DFT results

Q: What does BEEF-vdW give for TiAl3-type Pd3In?
A: The density of electronic states g(E) within roughly 0.4 eV on either side of the Fermi level is 0.515 states/eV per atom.

Q: What does GGA-PBEsol give for silicon-site indium in Y4SiAsS2 (space group P2/m, No. 10) (1-in-4 replacement)?
A: The ΔE_sub is 1.6 eV.

Q: What does GGA-PBEsol give for the (001) surface of PdNi4S8 (space group F-43m) (4.7 Å film)?
A: The surface energy is 0.3 J/m².

Task: estimate the PET-MAD-S 1.6 (machine-learned potential) result for LaTiSb2 (space group P4/nmm, No. 129).
Answer: compression modulus 66 GPa

Task: estimate the GGA-PBEsol result for a neutral vanadium antisite on the lanthanum site in MgLa2VO6 (space group R-3, No. 148) (supercell of 30 atoms).
Answer: density of electronic states g(E) within roughly 0.4 eV on either side of the Fermi level 0.376 states/eV per atom, spin polarisation in the vicinity of the Fermi level 91.61 %, net μ_spin per cell 5 μ_B and highest spin magnetic moment among all atomic sites 1.610 μ_B

Task: estimate the GGA-PBEsol result for Ti4AgZn (space group P4/mmm).
Answer: compression modulus 125 GPa

Q: What does r2SCAN meta-GGA give for a (100)-oriented surface of Rh3Ga (space group Pmmn, No. 59) (8.7 Å thick layer)?
A: The density of electronic states g(E) within roughly 0.2 eV on either side of the Fermi level is 1.044 states/eV per atom.

Task: estimate the r2SCAN meta-GGA result for a (110)-oriented surface of Na4InBr5 (space group I4/m, No. 87) (13.5 Å thick layer).
Answer: EA 1.4 eV

Q: What does r2SCAN meta-GGA give for TaCrAlC (space group P-6m2, No. 187)?
A: The magnetic moment per atom is 0.5 μB per atom.

Q: What does r²SCAN-L give for zinc-site silver (next to 1 Ca, 1 Pd and 12 Zn) in CaPdZn11 (space group P-1, No. 2) (1-in-22 replacement)?
A: The density of electronic states g(E) within roughly 0.4 eV on either side of the Fermi level is 0.333 states/eV per atom.

Q: What does HSE06 hybrid DFT give for the (110) surface of Hf3Co2Cu (space group P4/mmm) (8.9 Å film)?
A: The calculated band gap E_g is 0.0 eV.

Task: estimate the r²SCAN-L result for MgZrRh (space group P4/nmm, No. 129).
Answer: density of electronic states g(E) within roughly 0.2 eV on either side of the Fermi level 0.542 states/eV per atom